Computed values

When Al4As2O9 in Pbam is calculated with DFT-r2SCAN, the static dielectric constant κ is 8.6.
When Sr2AlSbO6 in #87 is calculated with DFT-HSE06, the calculated band gap is 4.28 eV.
When HfH in #166 is calculated with DFT-r2SCAN, the net spin moment is 0.00 μB per atom.
When Cs2MgSnH6 in #225 is calculated with DFT-HSE06, the calculated band gap is 0.58 eV.